GaAlB₂N₄ [R3m, #160] by PBEsol on HSE06 bands + SOC -> isotropically averaged electron mobility μ_e at 300 K 214.5 cm2/V·s, electron mobility perpendicular to the c axis at 300 K 185.3 cm2/V·s, electron mobility μ_e in the c direction at 300 K 272.8 cm2/V·s, direction-averaged hole drift mobility at 300 K 28.67 cm2/V·s, hole drift mobility μ_p (⊥ c, T = 300 K) 41.80 cm2/V·s, hole drift mobility μ_p (∥ c, T = 300 K) 2.396 cm2/V·s
Ruddlesden-Popper Ba2SnO4 [I4/mmm], +4.5% uniaxial strain along [100] by evGW0@r2SCAN -> theoretical band gap E_g 4.62 eV
Li₂Al₂SeS₃ [C2, #5] by PBEsol -> ΔE_f -1.23 eV per atom
Ru-Al-Sn compound Ru₄Al₃Sn [Pmmm, #47] by r2SCAN -> ρ 8.903 g/cm³, average distance from each atom to its closest neighbor 2.590 Å, a-axis length 3.056 Å, b-axis length 4.298 Å, cell length c 8.577 Å, Sn-site bond length averaged over the 8 nearest neighbours 2.663 Å
Sc-Hf-Ti-In compound Sc₄HfTiIn₆ [I4/mmm, #139] by HSE06 -> net magnetic moment μ 0.07 μ_B/atom
Sn₂STe₃ [Cm, #8] by r2SCAN+D3(BJ) -> minimum optical phonon frequency ω_min at the Γ point (imaginary modes negative) 39.16 1/cm
SrRu₂SiP [I4mm, #107] by MS1 -> mean atomic volume 18.0 Å^3/atom
Nb-Ir-Pt compound NbIr₂Pt [P4/mmm, #123] by HISS -> theoretical band gap E_g 0.00 eV
WMoSn [I4/mmm], -1% biaxial strain in the (001) plane by WC -> DOS within ~0.2 eV of E_F 0.339 states/eV per atom
vanadium iron antimonide (VFeSb) [P6₃/mmc, #194] by WC (remark: doubtful) -> DOS spin polarization near E_F 14.66 %, largest atomic spin magnetic moment 0.456 μ_B
Mo₃S₄SeTe [Cm, #8], 2 GPa by rVV10 -> minimum optical phonon frequency ω_min at the Γ point (imaginary modes negative) 93.08 1/cm
WMoS3Se [P3m1] by LDA -> mean atomic volume 17.5 Å^3/atom